DFT results

| compound | symmetry | system | theory | remark | result |
|---|---|---|---|---|---|
| C9H11Cd2NO13 | P-1 | (010) surface, ending in half a plane of H2O2 over H, from the bulk band edges | r²SCAN+rVV10 | - | ionisation energy 7.4 eV |
| β-Sr2SiO4 | P21/c, no. 14 | Fe_Sr, site multiplicity 4, Wyckoff letter e, coordinates 0.31 0.16 0.08 | r²SCAN with HSE06 band edges | - | number of unpaired electrons (q = +2) 4; number of unpaired electrons (q = +1) 5; number of unpaired electrons (q = 0) 4; number of unpaired electrons (q = -1) 3 |
| SnTi3C (010) | Cmcm, no. 63 | terminated by Sn over 2 Ti | DFT (r2SCAN) | - | E_surf 1.7 J m-2 |
| hexagonal perovskite Ir2NiBa3O9 | - | - | r²SCAN+U | - | atomic volume 14 Å3/atom |
| In3Ca8 (100) | P-1, no. 2 | terminated by Ca over Ca and Ca2In2 | DFT (r2SCAN) | - | shift of the outer Ca atoms toward the vacuum, relative to the slab midplane -0.20 Å |
| TaGaO4 (010) | Cmmm, no. 65 | terminated by O over GaTaO2 | DFT (r2SCAN) | - | shift of the outer O atoms toward the vacuum, relative to the slab midplane 0.01 Å |
| high-temperature BaSiO3 | - | N_O, Wyckoff position 4a at (0.18, 0.28, 0.54), chemical potentials most favourable to the defect | r²SCAN with HSE06 band edges | - | energy of formation for net charge +1 with the electron chemical potential at the VBM 1.60 eV; energy of formation for net charge 0 with the electron chemical potential at the VBM 2.37 eV; energy of formation for net charge -1 with the electron chemical potential at the VBM 4.73 eV |
| zinc-blende CdSe | - | Ag_Cd, growth conditions giving the lowest defect formation energy | r²SCAN+rVV10 with HSE06 band edges | further charges may be stable | energy of defect formation with the Fermi level at the gap centre 0.68 eV |
| Tm-123 (Cu3TmBa2O7) | - | (011) face, terminated by half a layer of O over O and Cu | DFT (r2SCAN) | - | E_surf 1.1 J m-2 |
| Zn3CdSe4 | Amm2, no. 38 | Li_Zn, 2a site at (0, 0, 0.5) | r²SCAN+rVV10 with HSE06 band edges | - | charge-state transition level (0/-1) referenced to the VBM 0.06 eV; charge-state transition level (0/-1) under the CBM 1.97 eV |
| MgTe | F-43m, no. 216 | Al_Mg | r²SCAN+rVV10 with HSE06 band edges | - | number of unpaired electrons (q = +1) 0.00; number of unpaired electrons (q = 0) 1; number of unpaired electrons (q = -1) 0.00 |
| B2 AuHo (110) | - | terminated by AuHo over AuHo | DFT (r2SCAN) | - | shift of the outer Ho atoms toward the vacuum, relative to the slab midplane 0.05 Å; shift of the outer Au atoms toward the vacuum, relative to the slab midplane -0.22 Å |
| SnZn2GeN4 (120) | Pmn21, no. 31 | terminated by ZnN over Sn, N and ZnN, from the bulk band edges | hybrid DFT (HSE06) | - | ionisation energy 5.6 eV |
| AlIn3Sb4 | I-42m, no. 121 | Va_Sb, growth conditions giving the lowest defect formation energy | r²SCAN+rVV10 with HSE06 band edges | further charges may be stable | energy of formation for net charge -3 with the electron chemical potential at the VBM 4.31 eV |
| C6H4Ag2N8 | Pna21, no. 33 | Va_Ag, 4a site at (0.15, 0.79, 0.39) | r²SCAN+rVV10 with HSE06 band edges | further charges may be stable | charge-state transition level (0/-1) referenced to the VBM 1.38 eV; charge-state transition level (0/-1) under the CBM 1.47 eV |
| HfZnSr2S5 (100) | Cmc21, no. 36 | terminated by half a layer of HfZnSr2S5 over HfZnSr2S5 | DFT (r2SCAN) | - | E_surf 0.8 J m-2 |
| rhombohedral AlLaO3 | R-3c, no. 167 | Zr_La | r²SCAN with HSE06 band edges | - | number of unpaired electrons (q = +1) 0.00; number of unpaired electrons (q = 0) 1 |
| CaCN2 | R-3m, no. 166 | P_N, growth conditions giving the lowest defect formation energy | r²SCAN with HSE06 band edges | further charges may be stable | energy of formation for net charge +1 with the electron chemical potential at the VBM 1.63 eV; energy of formation for net charge 0 with the electron chemical potential at the VBM 2.52 eV |
| 4H-SiC | P63mc | S on C's site next to S on C's site | hybrid DFT (HSE06) | S_C–S_C(+4) may not be converged | E_b (S_C•• + S_C•• → (S_C–S_C)••••, energy cost of separating the pair) -1.84 eV |
| perovskite-type YRh3B | Pm-3m | (110) surface, ending in half a plane of Rh over YRhB | DFT (r2SCAN) | - | shift of the outer Rh atoms toward the vacuum, relative to the slab midplane -0.20 Å |
| V7S8 (110) | P-1, no. 2 | terminated by half a layer of V over 2 S, V, VS2 and 2 V | DFT (r2SCAN) | - | surface energy averaged over both terminations 0.91 J m-2; mean direction-averaged surface stress (tensile positive) 0.9 N/m |
| In3AlAs4 | P-43m | As on Al's site | r²SCAN+rVV10 with HSE06 band edges | - | emission bandwidth at 300 K for electron capture by a center of charge +2 0.23 eV |
| W2O3(PO4)2 | Pnma | O vacancy, site 4c at 0.33 0.25 0.52 | r²SCAN with HSE06 band edges | further charges may be stable | charge-state transition level (+2/+1) referenced to the VBM 3.11 eV; charge-state transition level (+2/+1) under the CBM 0.85 eV |
| wilhelmkleinite (ZnFe2As2O10H2) | - | (011) face, terminated by 0.5 H (out of OH) over half a layer of O, half a layer of Zn, half a layer of O, OH0.5 (out of OH), FeO, H, O, O, As, O, O, O, Fe and O | r²SCAN+U | - | height of occupied surface states above the valence-band maximum (VBM) 0.27 eV; onset of empty surface states below the bulk CB edge 0.36 eV; azimuthally averaged tensile surface stress 0.2 N/m |
| Ag2Ta4O11 | R-3c | O vacancy, site 36f at 0.03 0.28 0.53 | r²SCAN with HSE06 band edges | further charges may be stable | charge-state transition level (+2/0) referenced to the VBM 2.76 eV; charge-state transition level (+2/0) under the CBM 1.37 eV |
| WCu2O4 | P-1, no. 2 | Fe_Cu, Wyckoff site 2i, x = 0.22, y = 0.7, z = 0.4 | hybrid DFT (HSE06) | - | charge-state transition level (+1/0) referenced to the VBM 1.54 eV; charge-state transition level (+1/0) under the CBM 0.80 eV |
| wollastonite-2M (CaSiO3) | - | La_Ca, 4e site at (0.26, 0.12, 0.6), most favorable growth conditions for the defect | r²SCAN with HSE06 band edges | further charges may be stable | energy of formation for net charge +1 with the electron chemical potential at the VBM -3.94 eV; energy of formation for net charge -1 with the electron chemical potential at the VBM 7.96 eV |
| MgCu2SiSeS3 | Cm, no. 8 | Li_Mg, growth conditions giving the lowest defect formation energy | r²SCAN with HSE06 band edges | - | energy of formation for net charge 0 with the electron chemical potential at the VBM 0.76 eV; energy of formation for net charge -1 with the electron chemical potential at the VBM 0.93 eV |
| BiLaBa2O6 (11-1) | C2/m, no. 12 | terminated by O over LaBiO2, from the bulk band edges | DFT (r2SCAN) | - | electron affinity 2.6 eV |
| wurtzite AlN | - | S_N–N_i complex | hybrid DFT (HSE06) | the host may rearrange around S_N–N_i(-2) | charge-state transition level (0/-2) referenced to the VBM 4.53 eV; charge-state transition level (0/-2) under the CBM 1.07 eV |
| AlBa3O5 (001) | I4/mcm, no. 140 | terminated by half a layer of Ba2O over 2 O | DFT (r2SCAN) | - | magnetic moment within the atomic spheres of the uppermost O atoms 0.07 Bohr magnetons |
| GaCu2F6 (101) | Pnnm, no. 58 | terminated by F over CuF | DFT (r2SCAN) | - | vacuum work function 5.6 eV |